DFT results

A (100)-oriented surface of Z phase (CrTaN) (6.0 Å thick film) was studied in DFT-PBEsol, where its mean nearest-neighbor separation equals 2.021 angstrom, its slab thickness between the outermost nuclei equals 4.593 angstrom and its minimum interatomic distance equals 1.962 angstrom.
Cu3Pt(100) surface (I4/mmm) (5.6 Å thick film) was studied in DFT (r2SCAN), where its mean nearest-neighbor separation equals 2.544 angstrom, its slab thickness between the outermost nuclei equals 3.715 angstrom and its minimum interatomic distance equals 2.535 angstrom.
Within hybrid DFT (HSE06), MoZrO4(110) surface (I41/amd) (7.0 Å thick film) is found to have a mean nearest-neighbor separation of 2.021 angstrom, a slab thickness between the outermost nuclei of 5.416 angstrom and a minimum interatomic distance of 1.983 angstrom.
The (11-20) surface of Mn3Fe3Co (R3m) (6.1 Å film) was studied in DFT-PBEsol (remark: not the ground state; doubtful), where its mean nearest-neighbor separation equals 2.355 angstrom, its slab thickness between the outermost nuclei equals 4.998 angstrom and its minimum interatomic distance equals 2.312 angstrom.
A thin film exposing the (001) face of Rh2Cr (≈11 Å thick, Cr → V substitution at the outermost Cr sites) was studied in DFT-PBEsol, where its mean nearest-neighbor separation equals 2.502 angstrom, its thickness d from the bottommost to the topmost atom equals 9.428 angstrom and its distance from a substituted site to the nearest host atom in the film equals 2.473 angstrom.
ZnCoMn2(110) surface (P4mm) (8.0 Å thick film) was studied in DFT-PBEsol (remark: doubtful), where its mean nearest-neighbor separation equals 2.381 angstrom, its slab thickness between the outermost nuclei equals 6.496 angstrom and its minimum interatomic distance equals 2.273 angstrom.
Within DFT (r2SCAN), Ag5La4Ca(110) surface (P4/mmm) (5.2 Å thick film) is found to have a mean nearest-neighbor separation of 3.044 angstrom, a slab thickness between the outermost nuclei of 2.899 angstrom and a minimum interatomic distance of 3.020 angstrom.
Within DFT (r2SCAN), Sn2MgSb2(010) surface (Cmc21) (8.6 Å thick film) is found to have a mean nearest-neighbor separation of 2.905 angstrom, a slab thickness between the outermost nuclei of 6.309 angstrom and a minimum interatomic distance of 2.848 angstrom.
Within DFT (r2SCAN), FeInCu2Se4(100) surface (I-42m) (5.6 Å thick film) is found to have a mean nearest-neighbor separation of 2.351 angstrom, a slab thickness between the outermost nuclei of 5.288 angstrom and a minimum interatomic distance of 2.259 angstrom.
Within DFT-PBEsol, the (100) surface of FePtPdNi (I-4m2) (3.8 Å film) is found to have a mean nearest-neighbor separation of 2.482 angstrom, a slab thickness between the outermost nuclei of 2.243 angstrom and a minimum interatomic distance of 2.453 angstrom.
Within DFT (r2SCAN), BiAlPt2Zr2(110) surface (I-42d) (11.2 Å thick film) is found to have a mean nearest-neighbor separation of 2.632 angstrom, a slab thickness between the outermost nuclei of 9.652 angstrom and a minimum interatomic distance of 2.536 angstrom.
Sn6CuCo(10-10) surface (R-3) (3.5 Å thick film) was studied in DFT-PBEsol, where its mean nearest-neighbor separation equals 2.490 angstrom, its slab thickness between the outermost nuclei equals 2.848 angstrom and its minimum interatomic distance equals 2.353 angstrom.
Within hybrid DFT (HSE06), BiCdS2Cl(100) surface (C2/m) (12.7 Å thick film) is found to have a mean nearest-neighbor separation of 2.558 angstrom, a slab thickness between the outermost nuclei of 11.23 angstrom and a minimum interatomic distance of 2.454 angstrom.
Within DFT (r2SCAN), Pd4W(10-11) surface (R-3m) (4.8 Å thick film) is found to have a mean nearest-neighbor separation of 2.621 angstrom, a slab thickness between the outermost nuclei of 4.622 angstrom and a minimum interatomic distance of 2.538 angstrom.
Within DFT (r2SCAN), AgAu2(100) surface (Pnma) (5.8 Å thick film) is found to have a mean nearest-neighbor separation of 2.786 angstrom, a slab thickness between the outermost nuclei of 4.293 angstrom and a minimum interatomic distance of 2.773 angstrom.
Within DFT (r2SCAN), BiSc2Te(11-20) surface (R-3m) (4.2 Å thick film) is found to have a mean nearest-neighbor separation of 2.835 angstrom, a slab thickness between the outermost nuclei of 3.004 angstrom and a minimum interatomic distance of 2.823 angstrom.